According to optB88-vdW, Rb2GeBr3Cl2I (space group P1) (remark: doubtful: it includes the strain energy of another functional's geometry) has an energy per atom referenced to the Cm-ordered phase with 60% unlike pairs of -4.858 meV atom⁻¹.